Simulation summary

## Al₄Ga₂N₃P₃ (P3m1, no. 156), neutral point defect Cuᵢ, 48-atom simulation cell, with respect to the elemental phases
r2SCAN+D3(BJ) results
remark: doubtful
E_form: 2.24 eV

## NiTaP (Pnma, no. 62), neutral point defect Bᵢ, 24-atom simulation cell, with respect to the elemental phases
r2SCAN+SOC results
E_form: 3.40 eV

## Sc₂Ba₂O₅ (Ima2, no. 46), neutral point defect Va_Sc (4-fold site), 36-atom simulation cell, with respect to the elemental phases
MACE-MPA-0+D3(BJ) (machine-learned potential) results
E_form: 10.36 eV

## AlRuNbMg (F4̄3m, no. 216), neutral point defect Mg_Ru, 32-atom simulation cell, with respect to the elemental phases
MACE-MPA-0 (machine-learned potential) results
E_form: 2.84 eV